Calculated properties

crystal & space group & system & method & remark & result \\
\hline
NbO$_2$ & P$\bar{1}$, no. 2 & (010) surface plane, 8.6 Å film & HSE06 & doubtful: it includes the strain energy of another functional's geometry & surface energy 0.83 J/m2 \\
Cd$_3$MnS$_2$Se$_2$ & C2/m, no. 12 & - & r2SCAN & - & density of states within about 0.4 eV of the Fermi level 0.088 states/eV per atom; spin polarisation near the Fermi level 84.98 %; largest spin moment on one atom 4.432 μB \\